crystal  system  theory  remark  result
substitutional Ga at the Ir site 3.5 Å below the Si-terminated IrSi(011) surface  shortest axis b, longest axis c  r2SCAN+rVV10 on rescaled rev-vdW-DF2 geometries  the same calculation in rev-vdW-DF2 missed its lab check on pure metals; a whole plane shifted sideways, so it may depend on the slab's size  substitution energy (Ga taken from gaseous GaH3 minus 3/2 H2, Ir returned to solid Ir) -0.49 eV
monoclinic HfO2  W replacing Hf (W_Hf)  r2SCAN with HSE06 band edges  spin-orbit coupling matters here, and is left out; less sure for a partly filled d or f shell; the host's gap may be too narrow  transition level above valence band (+2/+1) 2.77 eV; transition level below conduction band (+2/+1) 2.92 eV; transition level above valence band (+1/0) 3.33 eV; transition level below conduction band (+1/0) 2.36 eV